PBEsol run on CoNi4 (space group I4/m), +4.5% shear strain between [110] and [001] finished: average distance from each atom to its closest neighbor = 2.393 Å, shortest Co nearest-neighbour distance = 2.395 Å, distance from Co to its farthest first-shell neighbor = 2.494 Å
r2SCAN run on As1 B1 Ba1 Ir2 (space group No. 107), +3.6% shear, axes [110] and [001] finished: average distance from each atom to its closest neighbor = 2.425 Å, shortest As nearest-neighbour distance = 2.449 Å, distance from As to its farthest first-shell neighbor = 2.459 Å
PBEsol run on Ir1 Mn2 (space group No. 12) (remark: doubtful) finished: average distance from each atom to its closest neighbor = 2.429 Å, lattice parameter along the a axis = 9.218 Å, c-axis length = 6.032 Å
HSE06+D3 run on AlIn3Br12 (space group C2), +2.4% biaxial strain in the (100) plane, other dimensions held finished: average distance from each atom to its closest neighbor = 2.620 Å, shortest In nearest-neighbour distance = 2.689 Å, distance from In to its farthest first-shell neighbor = 2.714 Å
r2SCAN+D3(BJ) run on S1 Se7 Sn2 V2 (space group No. 156), in the unit cell of Ti₂V₂SSe₇ finished: average distance from each atom to its closest neighbor = 2.567 Å, average Sn-site bond length (6 nearest neighbors) = 2.664 Å
HSE06+D3 run on H1 Hf1 I1 Te1 (space group No. 160), +6.75% shear, axes [1-100] and [0001] finished: average distance from each atom to its closest neighbor = 2.516 Å, shortest Hf nearest-neighbour distance = 2.145 Å, distance from Hf to its farthest first-shell neighbor = 2.149 Å
r2SCAN run on Cr1 Rb1 S2 (space group No. 15), in the unit cell of RbCrSe₂ finished: average distance from each atom to its closest neighbor = 2.606 Å, average S-site bond length (2 nearest neighbors) = 2.269 Å
r2SCAN run on Pt1 Zn8 (space group No. 139), in the unit cell of PtAu₈ finished: average distance from each atom to its closest neighbor = 2.798 Å, average Zn-site bond length (12 nearest neighbors) = 2.910 Å
r2SCAN run on P1 Sb1 Sc2 (space group No. 194), in the unit cell of Sc₂PBi finished: average distance from each atom to its closest neighbor = 2.772 Å, average Sb-site bond length (6 nearest neighbors) = 2.963 Å
r2SCAN run on CrB-type YSi, +0.75% shear, axes [001] and [010] finished: average distance from each atom to its closest neighbor = 2.723 Å, shortest Y nearest-neighbour distance = 2.954 Å, distance from Y to its farthest first-shell neighbor = 3.131 Å
r2SCAN run on W5Si3 (space group I4/mcm), +1.6% biaxial strain in the (110) plane, other dimensions held finished: average distance from each atom to its closest neighbor = 2.540 Å, shortest W nearest-neighbour distance = 2.506 Å, distance from W to its farthest first-shell neighbor = 3.264 Å
r2SCAN run on Au3 In1 Sb2 (space group No. 63), +2% [100] uniaxial strain, lateral dimensions fixed finished: average distance from each atom to its closest neighbor = 2.836 Å, shortest In nearest-neighbour distance = 2.901 Å, distance from In to its farthest first-shell neighbor = 2.902 Å
r2SCAN run on Pb2ScBiSn2O9 (space group Cmmm), on the lattice of Ba2ScBiSn2O9 finished: average distance from each atom to its closest neighbor = 2.165 Å, average Pb-site bond length (12 nearest neighbors) = 2.938 Å
r2SCAN+D3(BJ) run on 1T-Nb2CS2 (space group P-3m1), +2.25% shear strain between [1-100] and [0001] finished: average distance from each atom to its closest neighbor = 2.333 Å, shortest C nearest-neighbour distance = 2.231 Å, distance from C to its farthest first-shell neighbor = 2.234 Å
r2SCAN run on YLuAu2In4 (space group Amm2), on the lattice of YLuNi2In4 finished: average distance from each atom to its closest neighbor = 2.790 Å, average Au-site bond length (9 nearest neighbors) = 2.835 Å
HSE06 run on chalcopyrite ZnGeAs₂ (space group No. 122), +2.4% [100] uniaxial strain, lateral dimensions fixed finished: average distance from each atom to its closest neighbor = 2.464 Å, shortest As nearest-neighbour distance = 2.454 Å, distance from As to its farthest first-shell neighbor = 2.491 Å
r2SCAN run on Cd8 S6 Se1 Te1 (space group No. 6), in the unit cell of Hg₈S₆TeSe finished: average distance from each atom to its closest neighbor = 2.593 Å, average Cd-site bond length (4 nearest neighbors) = 2.623 Å
r2SCAN+D3(BJ) run on Y2CAt2 (space group P-3m1), on the lattice of In2CAt2 finished: average distance from each atom to its closest neighbor = 2.793 Å, average Y-site bond length (3 nearest neighbors) = 2.552 Å
PBEsol run on NaCuCoTeSe (space group P3m1), on the lattice of NaCuMnTeSe finished: average distance from each atom to its closest neighbor = 2.599 Å, average distance from the Co site to its first coordination shell = 2.653 Å
rVV10 run on C₄H₃IN₂ (space group No. 14), in the unit cell of C₄H₃BrN₂ finished: average distance from each atom to its closest neighbor = 1.274 Å, average distance from the I site to its first coordination shell = 2.106 Å
rVV10 run on S6 Se4 Ti4 V1 (space group No. 156), in the unit cell of VSn₄S₆Se₄ finished: average distance from each atom to its closest neighbor = 2.547 Å, average Ti-site bond length (6 nearest neighbors) = 2.564 Å
r2SCAN run on Sc3Ga2N5 (space group I-4m2), -3.6% biaxial strain in the (001) plane, other dimensions held finished: average distance from each atom to its closest neighbor = 1.990 Å, shortest N nearest-neighbour distance = 1.933 Å, distance from N to its farthest first-shell neighbor = 2.051 Å
r2SCAN run on Ir1 Si2 Ti1 Y2 (space group No. 115), in the unit cell of Y₂TiCoSi₂ finished: average distance from each atom to its closest neighbor = 2.690 Å, average Ir-site bond length (8 nearest neighbors) = 2.686 Å
r2SCAN+D3(BJ) run on C₈H₈OS₂ (space group No. 2), +1.5% equibiaxial strain in (001), other strain components zero finished: average distance from each atom to its closest neighbor = 1.213 Å, shortest C nearest-neighbour distance = 1.088 Å, distance from C to its farthest first-shell neighbor = 1.504 Å
r2SCAN run on Co1 Sc1 Si2 Ta1 (space group No. 12), in the unit cell of ScZrCoSi₂ finished: average distance from each atom to its closest neighbor = 2.456 Å, average Ta-site bond length (15 nearest neighbors) = 3.100 Å
r2SCAN run on La3 Li2 Sn2 (space group No. 71), +2.4% equibiaxial strain in (001), other strain components zero finished: average distance from each atom to its closest neighbor = 2.961 Å, shortest Sn nearest-neighbour distance = 2.779 Å, distance from Sn to its farthest first-shell neighbor = 2.779 Å
r2SCAN+rVV10 run on As2 Sn2 Te5 (space group No. 164), -1.5% equibiaxial strain in (0001), other strain components zero finished: average distance from each atom to its closest neighbor = 2.958 Å, shortest As nearest-neighbour distance = 2.831 Å, distance from As to its farthest first-shell neighbor = 3.017 Å
PBEsol run on Ni7 Si1 (space group No. 225), +2.4% [111] uniaxial strain, lateral dimensions fixed finished: average distance from each atom to its closest neighbor = 2.448 Å, shortest Ni nearest-neighbour distance = 2.448 Å, distance from Ni to its farthest first-shell neighbor = 2.487 Å
HSE06+D3 run on C5H5ClIN (space group P21/m), -2.25% uniaxial strain along [001], other dimensions held finished: average distance from each atom to its closest neighbor = 1.241 Å, shortest N nearest-neighbour distance = 1.046 Å, distance from N to its farthest first-shell neighbor = 1.046 Å
PBEsol run on Al1 O3 V1 (space group No. 194), 90° spiral spin structure finished: average distance from each atom to its closest neighbor = 1.889 Å
PBEsol run on LiN3 (space group R-3m), +1.12% shear strain between [0001] and [1-100] finished: average distance from each atom to its closest neighbor = 1.439 Å, shortest Li nearest-neighbour distance = 2.213 Å, distance from Li to its farthest first-shell neighbor = 2.230 Å
HSE06+D3 run on Cl6 Li2 Te1 (space group No. 162), +4.5% [1-100] uniaxial strain, lateral dimensions fixed finished: average distance from each atom to its closest neighbor = 2.542 Å, shortest Li nearest-neighbour distance = 2.546 Å, distance from Li to its farthest first-shell neighbor = 2.652 Å